First-principles data

trigonal MgGeN2 in P3m1, trigonal (under biaxial strain of +1.6% in the (0001) plane) was studied in GGA-PBEsol, where its relative change in the (0001) interplanar spacing equals -0.785 %. ZnO (under biaxial strain of +2.25% in the (0001) plane) was studied in GGA-PBEsol, where its relative change in the (0001) interplanar spacing equals -2.427 %. Within GGA-PBEsol, InN (under biaxial strain of -2.4% in the (0001) plane) is found to have a relative change in the (0001) interplanar spacing of 1.873 %. HfSiC2 in P3m1 (+1.6% biaxial strain in the (0001) plane) was studied in GGA-PBEsol, where its relative change in the (0001) interplanar spacing equals -1.870 %. rhombohedral GaBAsSb in R3m, rhombohedral (under biaxial strain of +0.8% in the (0001) plane) was studied in GGA-PBEsol, where its relative change in the (0001) interplanar spacing equals -0.291 %. Within GGA-PBEsol, A7 Sb (under biaxial strain of +2% in the (0001) plane) is found to have a relative change in the (0001) interplanar spacing of -2.040 %. rhombohedral AlBN2 in R3m, rhombohedral (under biaxial strain of +3% in the (0001) plane) was studied in GGA-PBEsol, where its relative change in the (0001) interplanar spacing equals -0.826 %. Within GGA-PBEsol, trigonal Pt2Al3 in P-3m1, trigonal (under biaxial strain of +3% in the (0001) plane) is found to have a relative change in the (0001) interplanar spacing of -1.668 %.